Computed values

r²SCAN+rVV10 run on O vacancy in the near-interface region of amorphous SiO2 on a single MoS2 layer, distance to interface 2 = 6.5 Å, in a-SiO2, Si coordination number 2 (remark: one site in one model; one charge is only metastable; a nearby site is lower; a lower state of another sort isn't counted; not converged with the cell's size; the same calculation in HSE06 missed its lab check) finished: transition level above valence band of monolayer MoS2 (+1/0) = -2.32 eV